DFT results

rhombohedral Al53SbN54 (space group R3) by HSE06 → computed band gap Eg 3.19 eV